{"formula": "ZrNi2Si2", "sg": "I4/mmm", "case": "vanadium dopant on a Zr site, 1 out of 5", "xc": "PBEsol", "DOS near EF (about ±0.4 eV) [states/eV per atom]": 0.634, "near-EF spin polarization [%]": -0.66, "net spin magnetization integrated over the cell [μB]": 0.657, "highest spin magnetic moment among all atomic sites [μB]": 0.794}
{"formula": "Hf3Rh2PdAl3(10-10)", "sg": "P-62m", "case": "thickness t = 18.5 Å", "xc": "BEEF-vdW", "DOS near EF (about ±0.2 eV) [states/eV per atom]": 0.661}
{"formula": "BaSrPt2Ga2(11-20)", "sg": "P-3m1", "case": "thickness t = 8.7 Å", "xc": "r2SCAN+SOC", "electron work function [eV]": 3.15}
{"formula": "Ge4SSe2Te", "sg": "Pm", "case": "nanosheet, 1L", "xc": "rVV10", "enthalpy of formation [eV atom⁻¹]": -0.11}
{"formula": "CaRh2Ge2", "sg": "P4/nmm", "case": "neutral Rh vacancy (5-fold site), 30-atom cell", "xc": "HSE06", "DOS near EF (about ±0.4 eV) [states/eV per atom]": 0.333}
{"formula": "In2Al2Se3S", "sg": "Cm", "xc": "r2SCAN", "average distance d_avg from S to the 2 nearest atoms [Å]": 2.240, "average distance d_avg from Se to the 2 nearest atoms [Å]": 2.385}
{"formula": "SrCa2Al", "case": "slab model of the (110) surface, slab thickness of about 8 Å, indexed in the ordered cell, Ca atoms nearest the surface replaced with Y", "xc": "r2SCAN", "computed Eg [eV]": 0.00}
{"formula": "MoRu2Ni(100)", "sg": "Imm2", "case": "thickness t = 8.1 Å", "xc": "r2SCAN", "electron work function [eV]": 4.37}
{"formula": "BaBS3", "sg": "P1", "case": "Vac_{S}^{×} (site 1 of 6), 30-atom supercell, elemental reference states", "xc": "LDA", "remark": "doubtful: it includes the strain energy of another functional's geometry", "E_f [eV]": 2.40}
{"formula": "Fe6Pt2PdNi", "sg": "P4mm", "xc": "PBEsol", "DOS near EF (about ±0.4 eV) [states/eV per atom]": 0.938, "near-EF spin polarization [%]": -34.45, "highest spin magnetic moment among all atomic sites [μB]": 2.945}
{"formula": "Mg6InGa5(010)", "sg": "C2/m", "case": "thickness t = 19.3 Å", "xc": "mTASK", "computed Eg [eV]": 0.00}
{"formula": "TiMnPtAl", "sg": "F-43m", "case": "Co_{Pt}, 1 out of 8", "xc": "r2SCAN+rVV10", "net spin magnetization integrated over the cell [μB]": 5, "highest spin magnetic moment among all atomic sites [μB]": 4.058}
{"formula": "Al3In2P2Sb3", "sg": "Imm2", "xc": "SCAN+rVV10", "directional harmonic mean hole mass ⟨1/mh*⟩⁻¹ [m₀]": 0.174}
{"formula": "Na4UO5", "sg": "I4/m", "case": "(001) surface, 6.9 Å film", "xc": "HSE06", "computed minimum direct band gap [eV]": 3.738}
{"formula": "Ti3Zn2N(001)", "sg": "P4_132", "case": "thickness t = 10.1 Å", "xc": "r2SCAN", "surface formation energy [J/m2]": 2.26}
{"formula": "Ca6Zn5Ga", "sg": "Cmmm", "case": "(010) surface, 15.3 Å film", "xc": "PET-OMat-S (machine-learned potential)", "surface formation energy [J/m2]": 0.55}